DFT results

r2SCAN+rVV10 run on WScP₂ (P3) finished: density = 7.09 g/cc, energy above the convex hull of competing phases = 177 meV atom⁻¹, atomisation energy per atom = 5.82 eV/atom, density of states at the Fermi level = 0.26 per eV per atom
AFQMC on cohesion (against r2SCAN) run on cristobalite-type germanium dioxide (P4₁2₁2) finished: auxiliary-field quantum Monte Carlo correction to the cohesive energy = 0.04 eV/atom
r2SCAN+rVV10 run on Bi₂Ge₂S₅ (Pc) finished: density = 5.65 g/cc, energy above the convex hull of competing phases = 9 meV atom⁻¹, atomisation energy per atom = 3.55 eV/atom
r²SCAN run on TcWO₄ (I4₁md) finished: calculated band gap = 0.00 eV
r²SCAN run on Y2Fe2GaGe2Si (Amm2) finished: modulus of rigidity (G) = 59 GPa, Young's modulus of elasticity = 149 GPa
r2SCAN+rVV10 run on enargite-type Cu₃SbS₄ finished: density = 4.79 g/cc, atomisation energy per atom = 3.74 eV/atom, density of states at the Fermi level = 0.035 per eV per atom [measured: Cu3SbS4 (famatinite, I-42m): density = 4.687 g/cm³ (298 K, mineral, pycnometric)]
r2SCAN+U run on MoFe₂O₆ (R3m) finished: atomic volume = 13.7 Å³/atom
r²SCAN run on ScRhSn2 (Cmce), no spin finished: atomic volume = 21.9 Å³/atom
r2SCAN+U run on TlFeO₄C (Pca2₁) finished: density = 5.53 g/cc, energy above the convex hull of competing phases = 42 meV atom⁻¹
r²SCAN run on AuInHfO5 (P21) finished: net spin moment = 0.00 Bohr magnetons per atom
r²SCAN run on RuIn₂O₅ (C2/m) finished: density = 6.75 g/cc, energy above the convex hull of competing phases = 132 meV atom⁻¹, atomisation energy per atom = 4.63 eV/atom
r2SCAN+rVV10 run on La5Sb4P (I4/mmm) finished: formation energy per atom = -1.25 eV/atom
r2SCAN+rVV10 run on HfMnBi₂S₆ (C2/m) finished: calculated band gap = 1.06 eV
r2SCAN+rVV10 run on TiScSbO₆ (P2₁) finished: formation energy per atom = -2.87 eV/atom
r²SCAN run on YLi (P3̄) (remark: the magnetic order is undecided) finished: maximum local magnetic moment = 0.42 Bohr magnetons, saturation magnetic polarisation Js = 0.13 T, magnitude of the spin polarisation P at the Fermi energy = 0.00 %, energy by which FM order is favored over the best competing order = 0.0 meV per magnetic atom
GGA-PBEsol run on Mn₇Se₈ (C2/m) finished: net spin moment = 0.26 Bohr magnetons per atom
r²SCAN run on Ru₂Ti₂Si (R3̄m) finished: formation energy per atom = -0.79 eV/atom
r²SCAN run on In₂Ca (Fd3̄m) finished: compression modulus = 46 GPa
r²SCAN run on SnGeC (P3̄) finished: density = 5.06 g/cc, energy above the convex hull of competing phases = 48 meV atom⁻¹, atomisation energy per atom = 4.87 eV/atom, density of states at the Fermi level = 0.02 per eV per atom
r²SCAN run on Mn₃B (Pnma) finished: calculated band gap = 0.00 eV
r²SCAN run on MnN₂ (Pa3̄), spin polarization neglected finished: density = 5.68 g/cc, atomisation energy per atom = 3.76 eV/atom, density of states at the Fermi level = 2.014 per eV per atom
the RPA on a second structure type (on r2SCAN's orbitals) run on SrNaP (P4/nmm), type: half-Heusler finished: RPA relative energy of the half-Heusler phase = -4 meV atom⁻¹, abs(E_RPA − E_RPA(half-Heusler)) = 4 meV atom⁻¹
r2SCAN+U run on NiAl2O4 (Imma) finished: atomic volume = 9.5 Å³/atom
r²SCAN run on YGa3Ge (Pnma) finished: atomic volume = 21.2 Å³/atom
GW (G0W0@r2SCAN) run on Rb₃Al₂NO₂F₁₀ (Pmm2) finished: calculated band gap = 7.53 eV
r²SCAN run on ZrInN (P4/nmm) finished: density = 6.97 g/cc, energy above the convex hull of competing phases = 179 meV atom⁻¹, atomisation energy per atom = 5.42 eV/atom, density of states at the Fermi level = 0.30 per eV per atom
the RPA on formation and cohesion (on r2SCAN's orbitals) run on Be₁₂Nb (Fm3̄c) finished: cohesive energy in the random-phase approximation = 3.54 eV/atom, formation energy from exact exchange plus RPA correlation (EXX+RPA) = -0.06 eV/atom [measured: Be12Nb (I4/mmm): formation enthalpy = -125.52 kJ/mol (298.15 K)]
r²SCAN run on CuBS₂ (Pna2₁) finished: compression modulus = 121 GPa
r2SCAN+U run on GaY₃O₆ (R3̄), spin polarization neglected finished: formation energy per atom = -3.49 eV/atom
r²SCAN run on pyrochlore Ru₂Cd₂O₇ finished: maximum local magnetic moment = 1.34 Bohr magnetons, saturation magnetic polarisation Js = 0.00 T, energy by which FM order is favored over the best competing order = -128.7 meV per magnetic atom
r²SCAN run on W₃V₄Ti (P4̄m2) finished: maximum local magnetic moment = 0.99 Bohr magnetons, saturation magnetic polarisation Js = 0.26 T, magnitude of the spin polarisation P at the Fermi energy = 35 %
r2SCAN+rVV10 run on Zn₃CrP₄ (P1) finished: formation energy per atom = -0.28 eV/atom